1. 4H-SiC, (P_C + Ti_Si) complex, 4H polytype, charge 0, spin 1/2, on the quasi-cubic site of C and the quasi-cubic site of Si, about Cs symmetry, nucleus: Si with 3 C at 1.86 to 1.87 Å and 1 P at 2.15 Å, 3.76 Å from the atom with the most spin, mean of 2 alike: r2SCAN on HSE06 geometries (remark: not fully relaxed) Voronoi spin population of the atom 0.015 electrons
2. Si, (Bi_Si + v_Si) complex, charge +1, spin 1, about Cs symmetry, nucleus: Si with 4 Si at 2.36 to 2.37 Å, 3.83 Å from the atom with the most spin, mean of 2 alike: PBEsol on HSE06 geometries (remark: the ground state is unsure; not a gapped ground state in this method) Voronoi spin population of the atom 0.027 electrons